Computed values

PBEsol gives In2PO5 in P-1 (-1.5% biaxial strain in the (001) plane, other dimensions held) an energy relative to the unstrained cell of 5.187 meV/atom and a mean in-plane stress, positive in tension of -4.032 GPa. PET-MAD-S 1.6 (machine-learned potential) predicts that W6ZnSiSe6 in P-6 (+0.75% uniaxial strain along [0001]) has an energy relative to the unstrained cell of 0.759 meV/atom and a uniaxial stress, positive in tension of 1.666 GPa. PBE gives InGaAl2Se6 in R3 (+1.2% biaxial strain in the (0001) plane) an energy relative to the unstrained cell of 2.662 meV/atom and a mean in-plane stress, positive in tension of 1.605 GPa. r2SCAN gives a two-dimensional (2D) nanosheet of BiGe₂SbS₅ (under an in-plane biaxial strain of +1.5%) an energy relative to the unstrained cell of 3.701 meV/atom and a mean in-plane stress, positive in tension of 2.617 N/m. PBE gives GaAl2As3 in I-4m2 (+2% biaxial strain in the (001) plane, other dimensions held) an energy relative to the unstrained cell of 8.187 meV/atom and a mean in-plane stress, positive in tension of 2.727 GPa. PBEsol gives orthorhombic SiGe in Pmma (+1% biaxial strain parallel to (010)) an energy relative to the unstrained cell of 2.480 meV/atom and a mean in-plane stress, positive in tension of 1.812 GPa. MACE-MPA-0 (machine-learned potential) predicts that TiOHCl in Pmm2 (+0.8% biaxial strain in the (001) plane) has an energy relative to the unstrained cell of 0.608 meV/atom and a mean in-plane stress, positive in tension of 0.923 GPa. PBE predicts that monoclinic Pt₃NiGe₂Si₂ in Pm (+3.6% uniaxial strain parallel to [010]) (remark: doubtful) has an energy relative to the unstrained cell of 7.882 meV/atom. PBE gives orthorhombic HfSi₂O₆ in C222 (applied [100]–[001] shear of +3.6%) an energy relative to the unstrained cell of 1.199 meV/atom and a shear stress of 0.673 GPa. SevenNet-l3i5 (machine-learned potential) gives Pb2ZrTiO6 in Amm2 (-2% uniaxial strain along [100]) (remark: doubtful: it relaxed to a cell whose proportions differ from the given one's by over 8%) an energy relative to the unstrained cell of 1.550 meV/atom and a uniaxial stress, positive in tension of -1.476 GPa. PET-OMAD-S (machine-learned potential) predicts that rhombohedral NaBiS₂ in R3̄m (under biaxial strain of -1.5% in the (0001) plane, other dimensions fixed) has an energy relative to the unstrained cell of 3.704 meV/atom and a mean in-plane stress, positive in tension of -1.722 GPa. rVV10 gives MoO₃-II in P2₁/m (+1.6% axial strain along [010] at fixed cross-section) an energy relative to the unstrained cell of 2.515 meV/atom and a uniaxial stress, positive in tension of 3.920 GPa. PBEsol predicts that monoclinic GeSi₂O₆ in C2 (-1.5% biaxial strain parallel to (001)) has an energy relative to the unstrained cell of 1.569 meV/atom and a mean in-plane stress, positive in tension of -1.217 GPa. PBEsol predicts that orthorhombic Ag₆GaSn in Pmm2 (-1.5% biaxial strain parallel to (001)) (remark: doubtful) has an energy relative to the unstrained cell of 3.599 meV/atom. PET-OMAD-S (machine-learned potential) predicts that trigonal In₄AlGaAs₄Sb₂ in P3m1 (-0.8% uniaxial strain parallel to [11̄00]) has an energy relative to the unstrained cell of 0.401 meV/atom and a uniaxial stress, positive in tension of -0.563 GPa. Stillinger-Weber (force field) gives Cd4SeTe3 in Cm (+1.2% biaxial strain in the (100) plane) an energy relative to the unstrained cell of 2.508 meV/atom and a mean in-plane stress, positive in tension of 1.033 GPa.